{"compound": "orthorhombic TlCuZrS3", "space_group": "No. 63", "method": "the Bethe-Salpeter equation for an X-ray absorption spectrum (on r2SCAN's bands)", "remark": "at one of S's 2 sites", "cross-section at the first peak of the S K edge by the Bethe-Salpeter equation [Mb]": 0.17}
{"compound": "tetragonal Bi3O2S3", "space_group": "No. 139", "method": "the Bethe-Salpeter equation for an X-ray absorption spectrum (on r2SCAN's bands)", "remark": "at one of S's 3 sites", "cross-section at the first peak of the S K edge by the Bethe-Salpeter equation [Mb]": 0.22}
{"compound": "In5As3S3", "space_group": "Pmm2", "method": "the Bethe-Salpeter equation for an X-ray absorption spectrum (on r2SCAN's bands)", "remark": "at one of S's 2 sites", "cross-section at the first peak of the S K edge by the Bethe-Salpeter equation [Mb]": 0.34}
{"compound": "hexagonal Dy3CuSiS7", "space_group": "No. 173", "method": "the Bethe-Salpeter equation for an X-ray absorption spectrum (on r2SCAN's bands)", "remark": "at one of S's 3 sites", "cross-section at the first peak of the S K edge by the Bethe-Salpeter equation [Mb]": 0.22}
{"compound": "monoclinic K2Sn2S5", "space_group": "No. 15", "method": "the Bethe-Salpeter equation for an X-ray absorption spectrum (on r2SCAN's bands)", "remark": "at one of S's 3 sites", "cross-section at the first peak of the S K edge by the Bethe-Salpeter equation [Mb]": 0.25}
{"compound": "CsLa2AgS4", "space_group": "Cmcm", "method": "the Bethe-Salpeter equation for an X-ray absorption spectrum (on r2SCAN's bands)", "remark": "at one of S's 3 sites", "cross-section at the first peak of the S K edge by the Bethe-Salpeter equation [Mb]": 0.20}
{"compound": "BiRhS", "space_group": "P213", "method": "the Bethe-Salpeter equation for an X-ray absorption spectrum (on r2SCAN's bands)", "cross-section at the first peak of the S K edge by the Bethe-Salpeter equation [Mb]": 0.26}
{"compound": "orthorhombic GeSeS", "space_group": "No. 24", "method": "the Bethe-Salpeter equation for an X-ray absorption spectrum (on r2SCAN's bands)", "cross-section at the first peak of the S K edge by the Bethe-Salpeter equation [Mb]": 0.42}
{"compound": "rhombohedral Zn3BeS4", "space_group": "No. 160", "method": "the Bethe-Salpeter equation for an X-ray absorption spectrum (on r2SCAN's bands)", "remark": "at one of S's 4 sites", "cross-section at the first peak of the S K edge by the Bethe-Salpeter equation [Mb]": 0.30}
{"compound": "monoclinic CaLaGa3S7", "space_group": "No. 4", "system": "element: S, site: S3", "method": "the Bethe-Salpeter equation for an X-ray absorption spectrum (on r2SCAN's bands)", "remark": "at one of S's 7 sites", "cross-section at the first peak of the S K edge by the Bethe-Salpeter equation [Mb]": 0.22}
{"compound": "orthorhombic Cu3PS4", "space_group": "No. 31", "method": "the Bethe-Salpeter equation for an X-ray absorption spectrum (on r2SCAN's bands)", "remark": "at one of S's 3 sites", "cross-section at the first peak of the S K edge by the Bethe-Salpeter equation [Mb]": 0.24}
{"compound": "Na2In2GeS6", "space_group": "Cc", "method": "the Bethe-Salpeter equation for an X-ray absorption spectrum (on r2SCAN's bands)", "remark": "at one of S's 6 sites", "cross-section at the first peak of the S K edge by the Bethe-Salpeter equation [Mb]": 0.27}